First-principles data

Mo$_{3}$Al in #223, P$_{\mathrm{i}}$ defect, in equilibrium with P2 at 1 bar, compound phases excluded by PBEsol on rescaled r2SCAN geometries (remark: not checked against measurements) => log10 of the solubility in P atoms per host atom (100 °C) -46.2, log10 of the solubility in P atoms per host atom (400 °C) -27.6, log10 of the solubility in P atoms per host atom (800 °C) -18.9
aluminum in #225, P$_{\mathrm{i}}$ defect, p(PH$_{3}$) = p(H$_{2}$) = 1 bar, assuming no compound formation by r2SCAN+rVV10 on rescaled r2SCAN geometries (remark: not checked against measurements) => log10 of the solubility in P atoms per host atom (100 °C) -31.0, log10 of the solubility in P atoms per host atom (400 °C) -16.4, log10 of the solubility in P atoms per host atom (800 °C) -9.5